| Crystal | Space group | System | Method | Bader charge on Ti for defect charge state q = +2 [e] | Bader charge on Ti for defect charge state q = +1 [e] | Bader charge on Ti for defect charge state q = 0 [e] |
|---|---|---|---|---|---|---|
| MgZnSe2 | P-4m2 | Ti on Mg's site, an ordered alloy | r2SCAN+rVV10 | 1.74 | 1.61 | 1.35 |